First-principles data

According to r2SCAN+rVV10 with HSE06 band edges, the LaCuO₂(011̄2)/monoclinic ZrO₂(111) heterojunction has a valence offset (film less substrate) of 1.30 eV and a conduction offset (film less substrate) of -0.0813 eV.

At the r2SCAN+rVV10 level, R-3 ZnSnF6(11-20) on I41/amd HfSiO4(110) shows a work of separation of 1.29 J/m², a shortest distance across of 1.99 Å and an interface dipole of 0.806 eV.

According to r2SCAN+rVV10, Pnma PtGe(001) on Fm-3m Au(100), fit 3 has a work of separation of 2.07 J/m², a shortest distance across of 2.46 Å and a contact potential of -0.395 eV.

At the a dielectric-dependent hybrid + spin-orbit coupling level, the β-Al₀.₂₅In₀.₂₅Ga₁.₅O₃–β-(AlₓGa₁₋ₓ)₂O₃ (x = 0.25) heterointerface grown on β-Al₀.₂₅In₀.₂₅Ga₁.₅O₃(010) shows an electron barrier from the first layer into the second of 0.449 eV, a computed first layer's gap of 4.94 eV and a computed second layer's gap of 5.32 eV.

According to r2SCAN, Al3Co on amorphous ZrO2 (remark: a learned potential made the glass) has a work function of the parted electrode of 4.12 eV and a unrelaxed work of separation of 1.94 J/m².

At the r2SCAN+rVV10 level, RbBr(110) on TaRuSb(110) shows a work of separation of 0.576 J/m², a shortest distance across of 2.67 Å and an interface dipole of -1.98 eV.

According to HSE06 + spin-orbit coupling, In0.75Ga0.25P/In0.625Al0.375As on InP(110) has an electron barrier from the first layer into the second of 0.124 eV, a hole barrier from the first layer into the second of -0.224 eV, a computed first layer's gap of 1.26 eV and a computed second layer's gap of 1.16 eV.

According to r2SCAN+rVV10 with HSE06 band edges, the hexagonal Si₃N₄(101̄0)/RuP₂(010) heterojunction has a valence offset (film less substrate) of -1.99 eV and a conduction offset (film less substrate) of 2.75 eV.

According to r2SCAN+rVV10, F-43m BeSe(110) on P-3m1 La2O3(01-11) has a work of separation of 0.809 J/m², a shortest distance across of 1.49 Å and an interface dipole of 1.60 eV.

At the r2SCAN level, Ag₂InGaTe₄ in I4̄, #82 shows a formation energy of -0.36 eV per atom.

According to r2SCAN+rVV10 with HSE06 band edges, the HfSe₂(0001)/In₂Si₂O₇(110) heterojunction has a valence offset (film less substrate) of 2.05 eV and a conduction offset (film less substrate) of -1.73 eV.

According to r2SCAN+rVV10, Fm-3m Au(111) on Pmc21 ScAlN2(100) [wurtzite (11-20)] has a shortest distance across of 2.39 Å and an interface dipole of 2.58 eV.

At the r2SCAN+rVV10 with HSE06 band edges level, the AuBr(001)/hexagonal MoS₂(0001) heterojunction shows a valence offset (film less substrate) of -0.125 eV and a conduction offset (film less substrate) of 0.933 eV.

At the r2SCAN+rVV10 level, Pd(100) on ZrSi(010), lattice match 2 shows a work of separation of 5.38 J/m², a shortest distance across of 2.46 Å and a contact potential of 0.698 eV.

According to r2SCAN+rVV10 with HSE06 band edges, the AlOCl/MoₓW₁₋ₓSe₂ (x = 0.75) vdW heterojunction (remark: this method failed a lab check: barrier for holes) has a hole barrier from the lower sheet into the upper of 3.38 eV.

According to r2SCAN+rVV10 with HSE06 band edges, the ZnO(112̄0)/MgGeP₂(100) heterojunction has a valence offset (film less substrate) of -1.72 eV and a conduction offset (film less substrate) of -1.29 eV.